{"formula": "K3WS4", "sg": "I-43m", "case": "(001) surface, t_film = 7.6 Å", "xc": "r²SCAN", "remark": "doubtful", "density of states within about 0.2 eV of the Fermi energy [states/eV per atom]": 0.732}
{"formula": "LaIrAl6", "sg": "P4/mmm", "case": "germanium incorporated on the aluminum sublattice (Ge_Al) (9-fold site), 1 of 24 replaced", "xc": "AM05", "density of states within about 0.4 eV of the Fermi energy [states/eV per atom]": 0.330}
{"formula": "MgCoAs", "sg": "Pnma", "case": "indium incorporated on the magnesium sublattice (In_Mg), 1 of 8 replaced", "xc": "r²SCAN", "density of states within about 0.4 eV of the Fermi energy [states/eV per atom]": 0.469, "DOS spin polarization near E_F [%]": 4.16, "M_tot per cell [μ_B]": 4.928, "maximum spin magnetic moment on a single atom [μ_B]": 0.742}
{"formula": "CsTlZn2Sb2", "sg": "P-3m1", "xc": "PET-OMat-S (machine-learned potential)", "volume per atom [Å³ per atom]": 34.1}
{"formula": "Rh2AgAuP4O16", "sg": "C2/m", "xc": "r²SCAN", "average bond length from Ag to its 2 closest atoms [Å]": 2.073, "average bond length from Au to its 2 closest atoms [Å]": 2.002}
{"formula": "CaRuBN", "sg": "P4/nmm", "case": "P substituting for N, 1 in 8", "xc": "SCAN+rVV10", "remark": "doubtful: it includes the strain energy of another functional's geometry", "energy of substitution [eV]": -0.25}
{"formula": "Rh5Pd", "sg": "P4/mmm", "case": "(110) surface, 3.8 Å film", "xc": "optPBE-vdW", "density of states within about 0.2 eV of the Fermi energy [states/eV per atom]": 2.330}
{"formula": "Zr2Ti3N5", "sg": "Immm", "xc": "r²SCAN", "unit cell dimension a [Å]": 3.104, "b lattice parameter [Å]": 4.407, "lattice constant c [Å]": 15.51}
{"formula": "Y5ScAl4", "sg": "P4/mmm", "xc": "r²SCAN", "formation energy [eV/atom]": -0.36}
{"formula": "FrNa2AsS4", "sg": "I-42m", "xc": "r2SCAN+D3(BJ)", "formation energy [eV/atom]": -1.01}
{"formula": "Y8FeSb3Se4", "sg": "R-3m", "xc": "r²SCAN", "formation energy [eV/atom]": -1.43}
{"formula": "Sr6Au9Ag3Al10Cd2", "sg": "P2", "case": "long dopant–dopant distance", "xc": "HSE", "remark": "doubtful: it includes the strain energy of another functional's geometry", "energy change ΔE on forming the pair from isolated defects [eV]": 0.022}
{"formula": "In2F3", "sg": "C2/m", "case": "(010) surface, t_film = 6.5 Å", "xc": "PET-MAD-S 1.6 (machine-learned potential)", "surface energy γ [J/m²]": 0.34}
{"formula": "Ta4AlC3", "sg": "P63/mmc", "case": "W substituting for Ta (3-fold site), 12.5% W", "xc": "HSE", "density of states within about 0.4 eV of the Fermi energy [states/eV per atom]": 0.284}
{"formula": "HfTi4NbN6", "sg": "P3m1", "xc": "HSE", "density of states within about 0.4 eV of the Fermi energy [states/eV per atom]": 0.323}
{"formula": "Pt2Au", "sg": "I4/mmm", "case": "(110) surface, 9.9 Å film", "xc": "HSE", "density of states within about 0.2 eV of the Fermi energy [states/eV per atom]": 0.765}
{"formula": "LaGa2Ge2", "sg": "P-3m1", "case": "(11-20) surface, 6.6 Å film", "xc": "r²SCAN", "density of states within about 0.2 eV of the Fermi energy [states/eV per atom]": 0.286}
{"formula": "Sr3Fe2O7", "sg": "I4/mmm", "case": "carbon incorporated on the oxygen sublattice (C_O) (site 1 of 3), 1 of 28 replaced", "xc": "r²SCAN", "energy of substitution [eV]": 6.36}
{"formula": "Ti7Co6", "sg": "R-3m", "case": "(10-11) surface, 12.5 Å film", "xc": "HSE", "workfunction [eV]": 3.50}
{"formula": "ZrNiCuSi2", "sg": "I-4m2", "case": "(100) surface, t_film = 5.6 Å", "xc": "SCAN+rVV10", "density of states within about 0.2 eV of the Fermi energy [states/eV per atom]": 0.876}
{"formula": "Mg5CuNi2O8", "sg": "P4/mmm", "case": "neutral missing nickel atom (v_Ni) (site 1 of 2), 32-atom host supercell", "xc": "r²SCAN", "remark": "doubtful", "DOS spin polarization near E_F [%]": 38.70, "M_tot per cell [μ_B]": 5.963}
{"formula": "Zr2Nb2CN", "sg": "P4mm", "case": "tungsten incorporated on the niobium sublattice (W_Nb) (next to 4 C and 1 N), 1 of 8 replaced", "xc": "HSE", "density of states within about 0.4 eV of the Fermi energy [states/eV per atom]": 0.424}
{"formula": "Mg4Pt2InAl", "sg": "P-6m2", "case": "(11-20) surface, t_film = 11.2 Å", "xc": "HSE", "workfunction [eV]": 4.27}
{"formula": "ruthenium triiodide", "sg": "P6_3/mcm", "case": "neutral oxygen at an interstitial site (O_i), supercell size: 24 atoms, chemical potential limit: I-rich", "xc": "HSE06+D3(BJ)", "remark": "doubtful: it includes the strain energy of another functional's geometry", "defect formation enthalpy ΔH_f [eV]": -0.99}